Compound & Case & Method & Remark & Energy of the polarization-reversed state with respect to the starting state, for a fixed dopant arrangement [meV per formula unit] & Ferroelectric polarization P$_s$ along c, half of the total reversal 2P_s [μC/cm²] \\
\hline
polar Pca2₁ ZrO$_2$ containing Sc on 6.25% of cation sites together with compensating O-site vacancies on 1.56% of O sites & film orientation (111), biaxial strain +3%, one Zr$_{30}$Sc$_2$O$_{63}$ SQS, switching path: uniform, via tetragonal & r²SCAN & not checked against measurements; the polar phase is strongly distorted; the tetragonal structure is distorted & 11.1 & 34.1 \\